Simulation summary

Crystal & Method & Remark & Result \\
\hline
amorphous SiAlON (27.7 at.% Si, 14.3 at.% Al, 20.3 at.% O and 37.7 at.% N) & r²SCAN+rVV10 & a learned potential made the glass; this method failed its lab check; its conductivities tend to be low & k_AF (T = 100 K) 0.500 W m-1 K-1; k_AF (T = 150 K) 0.803 W m-1 K-1; k_AF (T = 200 K) 1.04 W m-1 K-1; k_AF (T = 250 K) 1.21 W m-1 K-1; k_AF (T = 400 K) 1.52 W m-1 K-1; k_AF (T = 500 K) 1.62 W m-1 K-1 \\
a-(Al$_2$O$_3$)$_{0.361}$(HfO$_2$)$_{0.639}$ & r²SCAN+rVV10 & a learned potential made the glass; this method failed its lab check; its conductivities tend to be low & k_AF (T = 600 K) 1.12 W m-1 K-1 \\
amorphous Ge29Sb18Se53 & r²SCAN+rVV10 & a learned potential made the glass; this method failed its lab check; its conductivities tend to be low & k_AF (T = 100 K) 0.147 W m-1 K-1; k_AF (T = 150 K) 0.156 W m-1 K-1; k_AF (T = 200 K) 0.160 W m-1 K-1; k_AF (T = 250 K) 0.162 W m-1 K-1; k_AF (T = 400 K) 0.164 W m-1 K-1; k_AF (T = 500 K) 0.165 W m-1 K-1 \\
amorphous zirconium bismuth niobium oxide (Zr0.5Bi0.39Nb0.11O1.86) & r²SCAN+rVV10 & a learned potential made the glass; this method failed its lab check; its conductivities tend to be low & k_AF (T = 600 K) 0.835 W m-1 K-1 \\
amorphous Se-Sb-Te (33 at.% Sb and 31 at.% Te, balance Se) & r²SCAN+rVV10 & a learned potential made the glass; this method failed its lab check; its conductivities tend to be low & k_AF (T = 600 K) 0.172 W m-1 K-1 \\
amorphous zinc tin magnesium oxide (Zn0.58Sn0.24Mg0.18O1.24) & r²SCAN+rVV10 & a learned potential made the glass; this method failed its lab check; its conductivities tend to be low & k_AF (T = 100 K) 0.442 W m-1 K-1; k_AF (T = 150 K) 0.585 W m-1 K-1; k_AF (T = 200 K) 0.685 W m-1 K-1; k_AF (T = 250 K) 0.753 W m-1 K-1; k_AF (T = 400 K) 0.857 W m-1 K-1; k_AF (T = 500 K) 0.887 W m-1 K-1 \\
amorphous Si20In13Te67 & r²SCAN+rVV10 & a learned potential made the glass; this method failed its lab check; its conductivities tend to be low & k_AF (T = 100 K) 0.106 W m-1 K-1; k_AF (T = 150 K) 0.110 W m-1 K-1; k_AF (T = 200 K) 0.112 W m-1 K-1; k_AF (T = 250 K) 0.113 W m-1 K-1; k_AF (T = 400 K) 0.114 W m-1 K-1; k_AF (T = 500 K) 0.114 W m-1 K-1 \\
amorphous As41Ge18Te41 & r²SCAN+rVV10 & a learned potential made the glass; this method failed its lab check; its conductivities tend to be low & k_AF (T = 100 K) 0.123 W m-1 K-1; k_AF (T = 150 K) 0.129 W m-1 K-1; k_AF (T = 200 K) 0.131 W m-1 K-1; k_AF (T = 250 K) 0.132 W m-1 K-1; k_AF (T = 400 K) 0.134 W m-1 K-1; k_AF (T = 500 K) 0.134 W m-1 K-1 \\
amorphous Hf-Ti-O (cation ratio Hf:Ti = 72:28) & r²SCAN+rVV10 & a learned potential made the glass; this method failed its lab check; its conductivities tend to be low & k_AF (T = 100 K) 0.405 W m-1 K-1; k_AF (T = 150 K) 0.576 W m-1 K-1; k_AF (T = 200 K) 0.710 W m-1 K-1; k_AF (T = 250 K) 0.809 W m-1 K-1; k_AF (T = 400 K) 0.974 W m-1 K-1; k_AF (T = 500 K) 1.03 W m-1 K-1 \\
amorphous Te-Ge-Se (31 at.% Ge and 19 at.% Se, balance Te) & r²SCAN+rVV10 & a learned potential made the glass; this method failed its lab check; its conductivities tend to be low & k_AF (T = 600 K) 0.131 W m-1 K-1 \\
amorphous Te-Ga (23 at.% Ga, balance Te) & r²SCAN+rVV10 & a learned potential made the glass; this method failed its lab check; its conductivities tend to be low & k_AF (T = 100 K) 0.114 W m-1 K-1; k_AF (T = 150 K) 0.118 W m-1 K-1; k_AF (T = 200 K) 0.120 W m-1 K-1; k_AF (T = 250 K) 0.121 W m-1 K-1; k_AF (T = 400 K) 0.122 W m-1 K-1; k_AF (T = 500 K) 0.122 W m-1 K-1 \\
amorphous Bi53Pb28Al19 oxide & r²SCAN+rVV10 & a learned potential made the glass; this method failed its lab check; its conductivities tend to be low & k_AF (T = 100 K) 0.243 W m-1 K-1; k_AF (T = 150 K) 0.316 W m-1 K-1; k_AF (T = 200 K) 0.367 W m-1 K-1; k_AF (T = 250 K) 0.401 W m-1 K-1; k_AF (T = 400 K) 0.453 W m-1 K-1; k_AF (T = 500 K) 0.467 W m-1 K-1 \\
amorphous aluminum silicon titanium lanthanum oxide (Al0.58Si0.25Ti0.11La0.06O1.68) & r²SCAN+rVV10 & a learned potential made the glass; this method failed its lab check; its conductivities tend to be low & k_AF (T = 600 K) 1.34 W m-1 K-1 \\
amorphous Te-As-Ge (21 at.% As and 15 at.% Ge, balance Te) & r²SCAN+rVV10 & a learned potential made the glass; this method failed its lab check; its conductivities tend to be low & k_AF (T = 100 K) 0.123 W m-1 K-1; k_AF (T = 150 K) 0.127 W m-1 K-1; k_AF (T = 200 K) 0.129 W m-1 K-1; k_AF (T = 250 K) 0.130 W m-1 K-1; k_AF (T = 400 K) 0.131 W m-1 K-1; k_AF (T = 500 K) 0.131 W m-1 K-1 \\
amorphous Se-S-As (44 at.% S and 5 at.% As, balance Se) & r²SCAN+rVV10 & a learned potential made the glass; this method failed its lab check; its conductivities tend to be low & k_AF (T = 100 K) 0.122 W m-1 K-1; k_AF (T = 150 K) 0.127 W m-1 K-1; k_AF (T = 200 K) 0.130 W m-1 K-1; k_AF (T = 250 K) 0.131 W m-1 K-1; k_AF (T = 400 K) 0.132 W m-1 K-1; k_AF (T = 500 K) 0.132 W m-1 K-1 \\
amorphous gallium indium tin zinc oxide (Ga0.29In0.29Sn0.29Zn0.13O1.58) & r²SCAN+rVV10 & a learned potential made the glass; this method failed its lab check; its conductivities tend to be low & k_AF (T = 600 K) 0.925 W m-1 K-1 \\
amorphous tantalum niobium bismuth oxide (Ta0.56Nb0.3Bi0.14O2.36) & r²SCAN+rVV10 & a learned potential made the glass; this method failed its lab check; its conductivities tend to be low & k_AF (T = 100 K) 0.325 W m-1 K-1; k_AF (T = 150 K) 0.439 W m-1 K-1; k_AF (T = 200 K) 0.522 W m-1 K-1; k_AF (T = 250 K) 0.584 W m-1 K-1; k_AF (T = 400 K) 0.691 W m-1 K-1; k_AF (T = 500 K) 0.727 W m-1 K-1 \\
amorphous hafnium barium lanthanum oxide (Hf0.55Ba0.39La0.06O1.58) & r²SCAN+rVV10 & a learned potential made the glass; this method failed its lab check; its conductivities tend to be low & k_AF (T = 600 K) 0.668 W m-1 K-1 \\
amorphous Hf-La-O (cation ratio Hf:La = 86:14) & r²SCAN+rVV10 & a learned potential made the glass; this method failed its lab check; its conductivities tend to be low & k_AF (T = 100 K) 0.420 W m-1 K-1; k_AF (T = 150 K) 0.573 W m-1 K-1; k_AF (T = 200 K) 0.689 W m-1 K-1; k_AF (T = 250 K) 0.773 W m-1 K-1; k_AF (T = 400 K) 0.908 W m-1 K-1; k_AF (T = 500 K) 0.949 W m-1 K-1 \\
amorphous La50Zr40Hf10 oxide & r²SCAN+rVV10 & a learned potential made the glass; this method failed its lab check; its conductivities tend to be low & k_AF (T = 100 K) 0.425 W m-1 K-1; k_AF (T = 150 K) 0.577 W m-1 K-1; k_AF (T = 200 K) 0.683 W m-1 K-1; k_AF (T = 250 K) 0.754 W m-1 K-1; k_AF (T = 400 K) 0.859 W m-1 K-1; k_AF (T = 500 K) 0.890 W m-1 K-1 \\
amorphous Se-Ge-Te-Si (27 at.% Ge, 21 at.% Te and 5 at.% Si, balance Se) & r²SCAN+rVV10 & a learned potential made the glass; this method failed its lab check; its conductivities tend to be low & k_AF (T = 100 K) 0.123 W m-1 K-1; k_AF (T = 150 K) 0.130 W m-1 K-1; k_AF (T = 200 K) 0.133 W m-1 K-1; k_AF (T = 250 K) 0.134 W m-1 K-1; k_AF (T = 400 K) 0.136 W m-1 K-1; k_AF (T = 500 K) 0.137 W m-1 K-1 \\
amorphous As32Sb31Te37 & r²SCAN+rVV10 & a learned potential made the glass; this method failed its lab check; its conductivities tend to be low & k_AF (T = 100 K) 0.142 W m-1 K-1; k_AF (T = 150 K) 0.148 W m-1 K-1; k_AF (T = 200 K) 0.150 W m-1 K-1; k_AF (T = 250 K) 0.151 W m-1 K-1; k_AF (T = 400 K) 0.152 W m-1 K-1; k_AF (T = 500 K) 0.152 W m-1 K-1 \\
amorphous Si15Ge12Se73 & r²SCAN+rVV10 & a learned potential made the glass; this method failed its lab check; its conductivities tend to be low & k_AF (T = 600 K) 0.141 W m-1 K-1 \\
amorphous Ge28Te72 & r²SCAN+rVV10 & a learned potential made the glass; this method failed its lab check; its conductivities tend to be low & k_AF (T = 100 K) 0.126 W m-1 K-1; k_AF (T = 150 K) 0.130 W m-1 K-1; k_AF (T = 200 K) 0.132 W m-1 K-1; k_AF (T = 250 K) 0.132 W m-1 K-1; k_AF (T = 400 K) 0.133 W m-1 K-1; k_AF (T = 500 K) 0.134 W m-1 K-1 \\